According to DD-RSH-CAM, Cs3RhH6 [Fm-3m] has a theoretical band gap of 5.40 eV.